[DFT (r2SCAN)] Mo₅As₄(310) slab in I4/m, No. 87, As termination above Mo, As and Mo: surface energy = 1.36 J/m2
[DFT (r2SCAN)] TiMnIrGe(111) slab in F-43m, No. 216, Ti termination above Ir, from the bulk band edges: electron affinity = 2.85 eV
[r2SCAN with HSE06 band edges] FeSi2 in Cmce, In on Si's site, site 16g at 0.13 0.23 0.45: emission width at 300 K (electron capture at charge 0) = 0.26 eV
[hybrid DFT (HSE06)] rutile GeO₂ in P4₂/mnm, No. 136, aluminum on the germanium site complexed with silicon on the germanium site (remark: shallow levels aren't counted): highest stable charge = 0 e, lowest stable charge = -1 e
[DFT (r2SCAN)] D03 Fe₃Ga(111) slab, half a plane of Fe termination above Fe and Ga: outer atoms move out from slab middle (Fe) = -0.23 Å
[DFT (r2SCAN)] ZnGaON(110) slab in Pca2₁, No. 29, ZnO termination above GaN, from the bulk band edges: ionization potential = 6.06 eV
[r2SCAN+rVV10 with HSE06 band edges] Ba₃Sr₃Sb₂N₂ in P6₃/mmc, No. 194, antimony on the nitrogen site (remark: further charges may be stable): transition level above valence band (+2/0) = 0.29 eV, transition level below conduction band (+2/0) = 1.05 eV
[DFT (r2SCAN)] Lu₆Ge₄O₁₇ in P2/c, No. 13, neutral germanium vacancy, Wyckoff site 4g, x = 0.12, y = 0.36, z = 0.9, germanium-rich environment: formation energy = 9.73 eV